Computed values

DFT-PBEsol gives LaKSe2 (R-3m) an average electron effective mass of 0.61 m₀.
LAK gives Bi2Sr2RbCs (P4mm) an average electron effective mass of 0.17 m₀.
N12 predicts that In3ScAl2Sb6 (Pmm2) (remark: doubtful) has an average electron effective mass of 0.38 m₀.
DFT-PBEsol gives MgCd2ZnTe4 (Cm) an average electron effective mass of 0.09 m₀.
DFT-PBEsol predicts that CsLiCdTe2 (I-4m2) has an average electron effective mass of 0.16 m₀.
r2SCAN+D3(BJ) gives thionyl dichloride (SOCl2) (P2_1/m) (remark: doubtful) an average electron effective mass of 2.59 m₀.
DFT (r2SCAN) gives CaRbCsBrI3 (Imm2) an average electron effective mass of 0.47 m₀.
hybrid DFT (HSE06) gives Ga3In2P3S3 (Pmm2) an average electron effective mass of 0.18 m₀.